Crystal & Space group & Method & Surface energy [J/m²] \\
\hline
(100)-oriented AlCu$_4$Sr surface & Cmmm & r²SCAN & 1.11 \\